DFT results

Al1 Au4 Cu1 [Cmmm] by DFT-PBEsol → bulk modulus 163 GPa